unpassivated (001) face of β-Mo$_2$N, ordered monolayer of the thiol C8H18S (R-SH → RS* + ½ H2, R = octyl)
functional: BEEF-vdW on rev-vdW-DF2 geometries
remark: this kind of calculation missed its lab check; r2SCAN+rVV10's magnetism here may be an artefact
packing density with the lowest energy per molecule (out of 3.69 and 5.54): 3.69 molecules/nm²

clean (10$\bar{1}$0) facet of AlN, ordered monolayer of the thiol C10H5F17S (R-SH → RS* + H*, R = 1H,1H,2H,2H-perfluorodecyl, H* on a surface anion)
functional: optB88-vdW on rev-vdW-DF2 geometries
remark: this kind of calculation missed its lab check; at one density or more, a packing with broken molecules is lower, so the layer may not last
packing density with the lowest energy per molecule (out of 2.16, 2.59 and 3.24): 2.16 molecules/nm²

clean (10$\bar{1}$0) facet of GaN, ordered monolayer of the thiol C6H5F9S (R-SH → RS* + H*, R = 1H,1H,2H,2H-perfluorohexyl, H* on a surface anion)
functional: r²SCAN+rVV10 on rev-vdW-DF2 geometries
remark: this kind of calculation missed its lab check
packing density with the lowest energy per molecule (out of 2.03, 2.43 and 3.04): 2.03 molecules/nm²

clean Ir(111) single-crystal surface, ordered monolayer of the amine C12H27N (R-NH2 → RNH2*, R = dodecyl)
functional: BEEF-vdW on rev-vdW-DF2 geometries
remark: this kind of calculation missed its lab check
packing density with the lowest energy per molecule (out of 3.93, 4.49 and 5.24): 3.93 molecules/nm²

clean (110) facet of RuAl, ordered monolayer of the carboxylic acid C12H25NO2 (R-COOH → RCOO* + ½ H2, R = 11-aminoundecyl)
functional: optB88-vdW on rev-vdW-DF2 geometries
remark: this kind of calculation missed its lab check; r2SCAN+rVV10's magnetism here may be an artefact
packing density with the lowest energy per molecule (out of 3.19, 3.99 and 5.32): 5.32 molecules/nm²